crystal & space group & method & result \\
\hline
Li2B3C13 & P-6m2 & r²SCAN & cell volume per atom 9 A^3/atom \\
orthorhombic ordered In$_{0.5}$Ga$_{0.5}$P & Pmn2$_{1}$ & r2SCAN+rVV10 & mass per unit volume 4.52 g/cm3; cohesive energy E$_{c}$ 3.61 eV atom⁻¹ \\
NiPSe3 & C2/m & r2SCAN+rVV10 & bulk elastic modulus 36 GPa \\
NaScZr4Co4Bi4Te2 & P3m1 & r²SCAN & cell volume per atom 22 A^3/atom \\